First-principles data

## MoZr2Si4As2 (I4/mmm)
r²SCAN results
mean atomic volume: 17 Å3/atom